{"compound": "ZnCd2MgS4", "space_group": "P3m1, no. 156", "method": "OFR2", "CBM effective mass [m_e]": 0.18}
{"compound": "Sc2TiAlN", "space_group": "P4/mmm", "method": "MACE-MPA-0 (machine-learned potential)", "elastic modulus C44 [GPa]": 103.4, "Voigt-Reuss-Hill Poisson ratio ν_VRH": 0.201, "longitudinal acoustic velocity (polycrystalline average) [km/s]": 7.924, "polycrystalline transverse sound velocity [km/s]": 4.846, "ΘD (elastic) [K]": 629.7}
{"compound": "K2MoF5", "space_group": "P4/mmm", "method": "DFT-LDA", "remark": "not the ground state", "softest optical mode frequency at q = 0 (negative if unstable) [1/cm]": -35.99}
{"compound": "Hg2ZnTeSSe", "space_group": "P21, no. 4", "method": "GGA-PBEsol", "bulk modulus K [GPa]": 54}
{"compound": "VMoSi3Ge", "space_group": "Cm", "system": "+1.5% biaxial strain in the (100) plane", "method": "r²SCAN", "V/N [Å^3/atom]": 13.8}
{"compound": "SnCdLi2S3Se", "space_group": "Cm, no. 8", "method": "GGA-PBEsol", "CBM effective mass [m_e]": 0.22}
{"compound": "omega-phase titanium", "system": "-2.4% [1-100] uniaxial strain", "method": "PET-MAD-S 1.6 (machine-learned potential)", "remark": "without LO-TO splitting", "top zone-centre optical mode [1/cm]": 217}
{"compound": "Ag2MgSiS4", "space_group": "I-4, no. 82", "method": "DFT-LDA", "calculated band gap [eV]": 1.74}
{"compound": "KRbH2I4", "space_group": "I222, no. 23", "method": "MACE-MPA-0 (machine-learned potential)", "formation energy [eV atom⁻¹]": -0.89}
{"compound": "In2AuNb", "space_group": "P4/mmm, no. 123", "method": "GGA-PBEsol", "resistivity ρ at 300 K [uOhm cm]": 14.1}
{"compound": "WPt2Cu", "space_group": "P4/mmm", "system": "-0.75% biaxial strain in the (100) plane", "method": "r²SCAN", "softest optical mode frequency at q = 0 (negative if unstable) [1/cm]": 100.7}
{"compound": "SrNiAgGa", "space_group": "R3m", "method": "r²SCAN", "remark": "without LO-TO splitting", "top zone-centre optical mode [1/cm]": 203}